Calculated properties

formula  space group  case  theory  (001) out-of-plane strain [%]
tetragonal BiLa2  I4/mmm  +0.75% (001) biaxial strain  DFT-PBEsol  -0.471
tetragonal CuBS2  I-42d  -1.2% (001) biaxial strain  DFT-PBEsol  1.286
tetragonal HgCd2Te3  I-4m2  -1.6% (001) biaxial strain  DFT-PBEsol  2.194
tetragonal FeNi3  I4/mmm  +1.2% (001) biaxial strain  DFT-PBEsol  -1.411